Within GGA-PBEsol, anatase TiO2 with 2 Al for Ti and 1 O vacancy in 8 formula units (lowest arrangement found, (001) film at -2% biaxial strain, space group P-1) (remark: not checked against measurements; the anatase cell is partly reconstructed; functionals give different forms of the anatase cell; its symmetry isn't settled) is found to have a lowest zone-center optical phonon (23-atom cell, no LO-TO splitting) of 13 cm-1 and a highest zone-center optical phonon (23-atom cell, no LO-TO splitting) of 941 cm-1.

Within GGA-PBEsol, anatase TiO$_{2}$ co-doped with 1 Ta on Ti and 1 N on O sites per 16 formula units (lowest-energy configuration found, zero stress, space group Pm) (remark: not checked against measurements) is found to have a lowest zone-center optical phonon (48-atom cell, no LO-TO splitting) of 63 cm-1 and a highest zone-center optical phonon (48-atom cell, no LO-TO splitting) of 929 cm-1.

Ruddlesden-Popper Sr3Ti2O7 with 1 Ca for Sr in 2 formula units (stress-free, space group P1) was studied in GGA-PBEsol (remark: not checked against measurements), where its lowest zone-center optical phonon (24-atom cell, no LO-TO splitting) equals 75 cm-1 and its highest zone-center optical phonon (24-atom cell, no LO-TO splitting) equals 810 cm-1.

Er-doped anatase TiO$_{2}$ with 2 Er substituting for Ti and 1 oxygen vacancy per 8 formula units (most favorable arrangement found, P1 symmetry, no external stress) was studied in GGA-PBEsol (remark: not checked against measurements; the anatase cell is probably only metastable; the anatase cell is partly reconstructed), where its lowest zone-center optical phonon (23-atom cell, no LO-TO splitting) equals 61 cm-1 and its highest zone-center optical phonon (23-atom cell, no LO-TO splitting) equals 918 cm-1.